DFT results

[mBJ] wurtzite carborundum, substitutional tin impurity at the silicon site, 1 out of 24: lowest photon energy hν with α ≥ 10 μm⁻¹ = 5.575 eV, reflectance (589 nm) = 19.04 %, refractive index at 589 nm = 2.549, optical extinction coefficient at a wavelength of 589 nm = 0.000, refractive index at 193 nm = 3.976, optical extinction coefficient at a wavelength of 193 nm = 0.785
[WC] Mg2AgF5 (Cmcm), neutral O interstitial, 48-atom cell, from the pure elements (remark: doubtful: it includes the strain energy of another functional's geometry): ΔE_f = 1.94 eV
[HSE06 hybrid DFT] Al5PSb4 (Imm2, no. 44): theoretical largest energy gap near the Fermi level = 1.352 eV, theoretical E_gap (HOMO-LUMO) = 1.352 eV
[r2SCAN meta-GGA] Ba2BiTaO6 (C2/m, no. 12), substitutional arsenic impurity at the bismuth site, 1 out of 4: lattice constant a = 10.57 Å, unit-cell edge length b = 6.055 Å, lattice parameter c = 6.097 Å, mean distance between the dopant and its 6 nearest neighbours = 2.347 Å, change in average atomic volume = 0.314 %